{"compound": "BaPd2S4", "space_group": "P21/m", "system": "Sb substituting for S (next to 1 S), 1 in 16", "method": "PBEsol", "net spin magnetisation per cell [μ_B]": 1, "highest spin moment of any atom [μ_B]": 0.227}
{"compound": "Ga6P5Sb", "space_group": "P3m1", "system": "Sn substituting for Ga (site 2 of 6), 1 in 24", "method": "r2SCAN+rVV10", "remark": "doubtful", "net spin magnetisation per cell [μ_B]": 0.000, "highest spin moment of any atom [μ_B]": 0.000}
{"compound": "KNa2SbCl6", "space_group": "R3", "system": "point defect Cd_Na (site 1 of 2), 1/8 substitution", "method": "HLE17", "net spin magnetisation per cell [μ_B]": 1.009, "highest spin moment of any atom [μ_B]": 0.149}
{"compound": "Ga4NP2As", "space_group": "P-4m2", "system": "neutral point defect Ga_As, 32-atom supercell", "method": "mBJ", "remark": "doubtful: the moment doesn't fit the electron count, so bands are partly filled on this k-mesh", "net spin magnetisation per cell [μ_B]": 0.667, "highest spin moment of any atom [μ_B]": 0.119}
{"compound": "CaGeTe2", "space_group": "Pm", "system": "point defect Al_Ge, 1/8 substitution", "method": "PBEsol", "remark": "doubtful", "net spin magnetisation per cell [μ_B]": 0.099, "highest spin moment of any atom [μ_B]": 0.022}
{"compound": "Li2FeAlO4 (lithium iron aluminum oxide)", "space_group": "Pmn2_1", "system": "neutral point defect Fe_Al, 32-atom supercell", "method": "WC", "net spin magnetisation per cell [μ_B]": 25, "highest spin moment of any atom [μ_B]": 3.578}
{"compound": "Tl2O2ClBr", "space_group": "Pmm2", "system": "Te substituting for Br, 1 in 4", "method": "LDA", "net spin magnetisation per cell [μ_B]": 1, "highest spin moment of any atom [μ_B]": 0.380}
{"compound": "NaCaVO4 (sodium calcium vanadium oxide)", "space_group": "Cmcm", "system": "point defect Ti_V, 1/4 substitution", "method": "LDA", "remark": "doubtful", "net spin magnetisation per cell [μ_B]": 0.000, "highest spin moment of any atom [μ_B]": 0.000}
{"compound": "M'-YTaO4", "system": "point defect Na_Ta, with 25% sodium", "method": "BLYP", "net spin magnetisation per cell [μ_B]": 4, "highest spin moment of any atom [μ_B]": 0.626}
{"compound": "K2NaInP2 (potassium sodium indium phosphide)", "space_group": "C2/c", "system": "point defect Se_P, 1/8 substitution", "method": "rev-vdW-DF2", "remark": "doubtful: the moment doesn't fit the electron count, so bands are partly filled on this k-mesh", "net spin magnetisation per cell [μ_B]": 0.555, "highest spin moment of any atom [μ_B]": 0.050}
{"compound": "ScAl2N3 (scandium aluminum nitride)", "space_group": "P3m1", "system": "neutral point defect V_N (site 4 of 6), 48-atom supercell", "method": "LDA", "remark": "doubtful", "net spin magnetisation per cell [μ_B]": 0.112, "highest spin moment of any atom [μ_B]": 0.028}
{"compound": "TlGeVCl6", "space_group": "P312", "system": "neutral point defect Vac_Cl, 27-atom supercell", "method": "WC", "net spin magnetisation per cell [μ_B]": 7, "highest spin moment of any atom [μ_B]": 2.266}
{"compound": "CdHg4Te5", "space_group": "I-4", "system": "Sb substituting for Te (next to 4 Hg), 1 in 15", "method": "MS-PBEl", "remark": "doubtful", "net spin magnetisation per cell [μ_B]": 0.429, "highest spin moment of any atom [μ_B]": 0.036}
{"compound": "YInZnS3 (yttrium indium zinc sulfide)", "space_group": "Cmcm", "system": "neutral point defect Y_Zn, 36-atom supercell", "method": "HLE17", "net spin magnetisation per cell [μ_B]": 1, "highest spin moment of any atom [μ_B]": 0.175}
{"compound": "15R-ZnS", "system": "point defect Sb_Zn (site 2 of 5), with 5% antimony", "method": "PBEsol", "net spin magnetisation per cell [μ_B]": 1, "highest spin moment of any atom [μ_B]": 0.267}
{"compound": "TiF3", "space_group": "Pm-3m", "system": "Mn substituting for Ti, 1 in 8", "method": "r2SCAN", "net spin magnetisation per cell [μ_B]": 11, "highest spin moment of any atom [μ_B]": 4.372}
{"compound": "Mn5O8 (manganese oxide)", "space_group": "R-3m", "system": "point defect Cl_O (3-fold site), 1/16 substitution", "method": "HSE06", "net spin magnetisation per cell [μ_B]": 39, "highest spin moment of any atom [μ_B]": 4.233}
{"compound": "NiCr2Te4 (nickel chromium telluride)", "space_group": "I4_1/amd", "system": "neutral point defect Cr_Ni, 28-atom supercell", "method": "HSE06", "remark": "doubtful", "net spin magnetisation per cell [μ_B]": 24.96, "highest spin moment of any atom [μ_B]": 3.843}
{"compound": "intermetallic FePt3", "space_group": "P6_3/mmc", "system": "neutral point defect V_Pt, 24-atom supercell", "method": "r2SCAN", "remark": "doubtful", "net spin magnetisation per cell [μ_B]": 27.57}
{"compound": "YSc5N6", "space_group": "P4/mmm", "system": "neutral Sc vacancy (site 2 of 3), 48-atom cell", "method": "r2SCAN", "remark": "doubtful: the moment doesn't fit the electron count, so bands are partly filled on this k-mesh", "net spin magnetisation per cell [μ_B]": 1.349, "highest spin moment of any atom [μ_B]": 0.228}
{"compound": "MgAl2GeN4", "space_group": "Pm", "system": "neutral point defect Mg_Ge, 32-atom supercell", "method": "LDA", "net spin magnetisation per cell [μ_B]": 1.998, "highest spin moment of any atom [μ_B]": 0.568}
{"compound": "SrZrGe2O7", "space_group": "C2", "system": "point defect N_O (site 3 of 4), 1/21 substitution", "method": "HLE17", "net spin magnetisation per cell [μ_B]": 1, "highest spin moment of any atom [μ_B]": 0.671}
{"compound": "stannite Cu2ZnSnS4", "system": "point defect Mo_Zn, 1/5 substitution", "method": "LDA", "remark": "doubtful: the moment doesn't fit the electron count, so bands are partly filled on this k-mesh", "net spin magnetisation per cell [μ_B]": 1.109, "highest spin moment of any atom [μ_B]": 0.716}
{"compound": "Zr3GeO8", "space_group": "I-42m", "system": "point defect Ir_Ge, 1/4 substitution", "method": "MS0", "net spin magnetisation per cell [μ_B]": 1, "highest spin moment of any atom [μ_B]": 0.689}